Computed values

We ran transition-state theory on rev-vdW-DF2//r2SCAN+rVV10 on the reaction O-H* + Hf(NMe2)4 → O-Hf(NMe2)3* + HNMe2 (Hf(NMe2)4 = tetrakis(dimethylamido)hafnium) at a full inhibitor layer of aniline (bound by aniline + OH* → C6H6N* + H2O; 2.3 per nm²) on hydroxylated monoclinic ZrO$_{2}$ (-111) surface with a bridging OH density of 4.5 nm⁻² (1.33 nm² supercell, gas pressure 10 Pa) (remark: not checked against measurements; from a constrained structure, not a true saddle; the top may be a constrained point on the way into the layer; with estimated vibrations) and found that its log10 of the net rate per site in s⁻¹, ignoring competing reactions (150 °C) is 1.2, its log10 of the net rate per site in s⁻¹, ignoring competing reactions (250 °C) is 0.4 and its log10 of the net rate per site in s⁻¹, ignoring competing reactions (350 °C) is -0.2.
We ran transition-state theory on HSE06-D3(BJ)//r2SCAN+rVV10 on the reaction ethanedithiol → C2H5S2* + H* (by S-H scission; ethanedithiol = 1,2-ethanedithiol) on amorphous HfO2 with 6.7 OH per nm² (1.19 nm² cell, gas at 10 Pa) (remark: r2SCAN+rVV10 missed its lab check on sticking probabilities; one patch of a glass that a learned potential made; the product can fall back, so it assumes a further step that takes 1 s; with estimated vibrations) and found that its log10 of the net rate per site in s⁻¹, ignoring competing reactions (150 °C) is -3.4, its log10 of the net rate per site in s⁻¹, ignoring competing reactions (250 °C) is -3.6, its log10 of the net rate per site in s⁻¹, ignoring competing reactions (350 °C) is -5.2 and its log10 of the net rate per site in s⁻¹, ignoring competing reactions (450 °C) is -6.3.
When the reaction Ru(tmm)(CO)3 → C7H5O3Ru* + H* (by C-H scission; Ru(tmm)(CO)3 = tricarbonyl(trimethylenemethane)ruthenium) at a full inhibitor layer of ethanethiol (bound by EtSH → C2H5S* + ½ H2; 6.3 per nm²), less one molecule per cell, on bare Ru(0001) (1.57 nm² cell, gas at 10 Pa) is calculated with transition-state theory on r2SCAN+rVV10 (remark: not checked against measurements; an unconfirmed saddle; assumes that the H is carried off; the inhibitors move aside, over an unknown barrier; with estimated vibrations), the log10 of the net rate per site in s⁻¹, ignoring competing reactions (150 °C) is -20.9, the log10 of the net rate per site in s⁻¹, ignoring competing reactions (250 °C) is -17.2 and the log10 of the net rate per site in s⁻¹, ignoring competing reactions (350 °C) is -14.6.
We ran transition-state theory on r2SCAN+rVV10 on the reaction [C4H9O3P]H* + MoF6 → [C4H9O3P]MoF5* + HF at a full inhibitor layer of butylphosphonic acid (bound by BuPO3H2 + OH* → PC4H10O3* + H2O; 3.4 per nm²), less one molecule per cell, on amorphous SiO2 with 4.1 OH per nm² (1.45 nm² cell, gas at 10 Pa) (remark: not checked against measurements; a higher saddle may lie on the way; from a constrained structure, not a true saddle; one patch of a glass that a learned potential made; the products lie above the transition state; the separated products may be too high; the slab has a lower form; the top may be a constrained point on the way into the layer; with estimated vibrations) and found that its log10 of the net rate per site in s⁻¹, ignoring competing reactions (250 °C) is -0.1, its log10 of the net rate per site in s⁻¹, ignoring competing reactions (400 °C) is 0.1 and its log10 of the net rate per site in s⁻¹, ignoring competing reactions (550 °C) is 0.0.
When the reaction [C5H7O2]* + HfCp(NMe2)3 → NMe2* + [C5H7O2]Hf(C5H5)(NMe2)2 (HfCp(NMe2)3 = (cyclopentadienyl)tris(dimethylamido)hafnium) at a full inhibitor layer of acetylacetone (enol) (bound by Hacac + NH2* → C5H7O2* + NH3; 3.4 per nm²), less one molecule per cell, on amorphous Si$_{3}$N$_{4}$ with 4.3 NH$_{2}$ and 4.3 NH per 100 Å² of surface (1.16 nm² supercell, gas pressure 10 Pa) is calculated with transition-state theory on rev-vdW-DF2//r2SCAN+rVV10 (remark: not checked against measurements; from a constrained structure, not a true saddle; its edge-sharing tetrahedra may be unusually reactive; one patch of a glass that a learned potential made; the final products' energy is unknown; the slab has a lower form; with estimated vibrations), the log10 of the net rate per site in s⁻¹, ignoring competing reactions (150 °C) is -48.2, the log10 of the net rate per site in s⁻¹, ignoring competing reactions (250 °C) is -39.8 and the log10 of the net rate per site in s⁻¹, ignoring competing reactions (350 °C) is -34.1.
When the reaction Si-H* + HfCl4 → Si-HfCl3* + HCl on 4H-SiC(0001), with one H on each top Si atom (0.98 nm² cell, gas at 10 Pa) is calculated with transition-state theory on ωB97M-V//r2SCAN+rVV10 (remark: r2SCAN+rVV10 missed its lab check on sticking probabilities; on the hexagonally stacked one of this polytype's two terraces; with estimated vibrations), the log10 of the net rate per site in s⁻¹, ignoring competing reactions (150 °C) is -30.9, the log10 of the net rate per site in s⁻¹, ignoring competing reactions (250 °C) is -25.1, the log10 of the net rate per site in s⁻¹, ignoring competing reactions (350 °C) is -21.1 and the log10 of the net rate per site in s⁻¹, ignoring competing reactions (450 °C) is -18.2.
We ran transition-state theory on optB88-vdW//r2SCAN+rVV10 on the reaction SiMe2(nBu)(NMe2) → C8H20NSi* + H* (by C-H scission; SiMe2(nBu)(NMe2) = butyl(dimethylamino)dimethylsilane) on clean Cu(111) (1.48 nm² supercell, gas pressure 10 Pa) (remark: r2SCAN+rVV10 missed its lab check on sticking probabilities; a lower path may exist; assumes that the H is carried off) and found that its log10 of the net rate per site in s⁻¹, ignoring competing reactions (150 °C) is -4.8, its log10 of the net rate per site in s⁻¹, ignoring competing reactions (250 °C) is -4.6, its log10 of the net rate per site in s⁻¹, ignoring competing reactions (350 °C) is -4.3 and its log10 of the net rate per site in s⁻¹, ignoring competing reactions (450 °C) is -4.1.
When the reaction HfCl4 → HfCl3* + Cl* at a full inhibitor layer of aniline (bound by aniline → C6H6N* + H*; 4.5 per nm²), less one molecule per cell, on clean TiSi$_{2}$(001) with the C54 structure (1.57 nm² supercell, gas pressure 10 Pa) is calculated with transition-state theory on optB88-vdW//r2SCAN+rVV10 (remark: not checked against measurements; from a constrained structure, not a true saddle; the inhibitors move aside, over an unknown barrier; the product can fall back, so it assumes a further step that takes 1 s; the slab has a lower form; the top may be a constrained point on the way into the layer; with estimated vibrations), the log10 of the net rate per site in s⁻¹, ignoring competing reactions (150 °C) is -8.5, the log10 of the net rate per site in s⁻¹, ignoring competing reactions (250 °C) is -9.5 and the log10 of the net rate per site in s⁻¹, ignoring competing reactions (350 °C) is -10.2.
When the reaction C5H13O2Si* + H2O → C5H14O3Si + H* at a full inhibitor layer of trimethoxy(propyl)silane (bound by Si(nPr)(OMe)3 + H* → SiC5H13O2* + CH4O; 2.0 per nm²) on amorphous TiO$_{2}$ with 4.1 OH/nm² (1.46 nm² supercell, gas pressure 10 Pa) is calculated with transition-state theory on r2SCAN+rVV10 (remark: this method missed its lab check on layers' densities and losses; one patch of a glass that a learned potential made; the loss may only thin the layer; the reference surface relaxed to a lower form), the log10 of the net rate per site in s⁻¹, ignoring competing reactions (150 °C) is -9.7, the log10 of the net rate per site in s⁻¹, ignoring competing reactions (250 °C) is -8.0, the log10 of the net rate per site in s⁻¹, ignoring competing reactions (350 °C) is -6.8 and the log10 of the net rate per site in s⁻¹, ignoring competing reactions (450 °C) is -5.9.
When the reaction MoCl5 → MoCl4* + Cl* at a full inhibitor layer of butyl(dimethylamino)dimethylsilane (bound by SiMe2(nBu)(NMe2) + H* → SiC6H15* + C2H7N; 2.7 per nm²), less one molecule per cell, on amorphous Al$_{2}$O$_{3}$ with 7.2 OH/nm² (1.11 nm² supercell, gas pressure 10 Pa) is calculated with transition-state theory on HSE06-D3(BJ)//r2SCAN+rVV10 (remark: not checked against measurements; an unconfirmed saddle; one patch of a glass that a learned potential made; the product can fall back, so it assumes a further step that takes 1 s; the reference layer relaxed to a lower form; the slab has a lower form; with estimated vibrations), the log10 of the net rate per site in s⁻¹, ignoring competing reactions (250 °C) is -6.5, the log10 of the net rate per site in s⁻¹, ignoring competing reactions (400 °C) is -8.2 and the log10 of the net rate per site in s⁻¹, ignoring competing reactions (550 °C) is -9.2.
We ran transition-state theory on r2SCAN+rVV10 on the reaction O-H* + Ru(tmm)(CO)3 → O-Ru(CO)3(tmm·H)* (Ru(tmm)(CO)3 = tricarbonyl(trimethylenemethane)ruthenium) at a full inhibitor layer of (dimethylamino)trimethylsilane (bound by SiMe3(NMe2) + H* → SiC3H9* + C2H7N; 2.7 per nm²) on amorphous MoO3 with 4.1 OH per nm² (a model of molybdenum's native oxide) (1.46 nm² cell, gas at 10 Pa) (remark: not checked against measurements; a higher saddle may lie on the way; a surface atom is drawn up, over an unknown barrier; an unconfirmed saddle; one patch of a glass that a learned potential made; the product can fall back, so it assumes a further step that takes 1 s; with estimated vibrations) and found that its log10 of the net rate per site in s⁻¹, ignoring competing reactions (150 °C) is -13.3, its log10 of the net rate per site in s⁻¹, ignoring competing reactions (250 °C) is -13.2 and its log10 of the net rate per site in s⁻¹, ignoring competing reactions (350 °C) is -13.3.
We ran transition-state theory on optB88-vdW//r2SCAN+rVV10 on the reaction Mo(NMe2)4 → C8H23MoN4* + H* (by C-H scission; Mo(NMe2)4 = tetrakis(dimethylamido)molybdenum) at a full inhibitor layer of (dimethylamino)trimethylsilane (bound by SiMe3(NMe2) → SiC5H14N* + ½ H2; 2.0 per nm²) on clean Mo(110) (1.54 nm² supercell, gas pressure 10 Pa) (remark: not checked against measurements; assumes that the H is carried off; with estimated vibrations) and found that its log10 of the net rate per site in s⁻¹, ignoring competing reactions (150 °C) is -12.3, its log10 of the net rate per site in s⁻¹, ignoring competing reactions (250 °C) is -11.0 and its log10 of the net rate per site in s⁻¹, ignoring competing reactions (350 °C) is -10.0.